r2SCAN meta-GGA run on Ru-Be compound Ru2Be (P-3m1) finished: elastic shear modulus = 85.5 GPa, modulus of elasticity = 229 GPa
r2SCAN meta-GGA run on Ti2AuC (P-3m1) finished: elastic shear modulus = 74 GPa, modulus of elasticity = 191 GPa
DFT (PBEsol) run on As2 O6 Zn3 (Pbam) finished: elastic shear modulus = 19 GPa, modulus of elasticity = 50 GPa
r²SCAN+rVV10 run on ordered Ge0.125Si0.875C (F-43m) finished: elastic shear modulus = 197 GPa, modulus of elasticity = 457 GPa